| formula | symmetry | case | functional | result |
|---|---|---|---|---|
| alpha-N5P3 | C2/c | S_N (site 3 of 3), sublattice concentration 1/30 | DFT-HSE06 | lattice constant a 8.188 Å; lattice constant b 5.859 Å; lattice constant c 9.202 Å; mean distance from the doped site to its 3 nearest neighbours 2.179 Å; change in volume per atom 1.035 % |
| AgMgZn | P-6m2 | Li_Zn, sublattice concentration 1/12 | DFT-r2SCAN | lattice constant a 4.520 Å; lattice constant c 2.930 Å; mean distance from the doped site to its 11 nearest neighbours 2.898 Å; change in volume per atom 0.268 % |
| Ba3NiO4 | R-3c | Ge_Ni, sublattice concentration 1/4 | DFT-HSE06 | lattice constant a 7.801 Å; lattice constant c 16.99 Å; mean distance from the doped site to its 3 nearest neighbours 1.849 Å; change in volume per atom 1.196 % |
| MgAg2SnTe4 | I-4 | - | DFT-r2SCAN | lattice constant a 6.493 Å; lattice constant c 12.77 Å |